Computed values

- C46H54Si2 (P-1): DD-RSH-CAM theoretical smallest direct gap 2.620 eV
- InAl3Sb2As2 (R3m): r2SCANh theoretical smallest direct gap 0.583 eV
- SbN9 (R-3): HSE12s theoretical smallest direct gap 3.928 eV, median energy of the optical transitions 6.854 eV
- HgZn4S3Se2 (Imm2), ε_biax = +2.4% in the (100) plane: OFR2 theoretical smallest direct gap 0.786 eV
- C4H9NO2Se (P-1), uniaxial [010] strain of +1%, laterally clamped: HSE06+D3(BJ) theoretical smallest direct gap 5.210 eV, hole mass (harmonic mean over directions) 2.592 m_e
- C18H12N2O2 (C2), under an applied pressure of 4 GPa: HSE06+D3(BJ) theoretical smallest direct gap 3.544 eV
- indium β-alumina (InAl11O17), ε_biax = +2% in the (10-10) plane: DD-PBE0 theoretical smallest direct gap 6.074 eV
- In5B2P5As2 (Imm2): HSE06 theoretical smallest direct gap 0.581 eV
- W2MoSe4Te2 (P-6m2): TASK theoretical smallest direct gap 0.863 eV
- Cs2Rb2TeSe (Imma): r2SCANh theoretical smallest direct gap 2.787 eV
- PbZn2O3 (Immm): HSE06 theoretical smallest direct gap 2.898 eV, shear modulus (Hill average) 49.92 GPa, Young's modulus (Hill average) 133.3 GPa, Poisson's ratio (Hill average) 0.336, longitudinal speed of sound in a polycrystal 4.886 km/s, transverse speed of sound in a polycrystal 2.430 km/s
- Cs2NaScCl6 double perovskite (Fm-3m), in the Cs2NaTbCl6 lattice: r2SCANh theoretical smallest direct gap 5.254 eV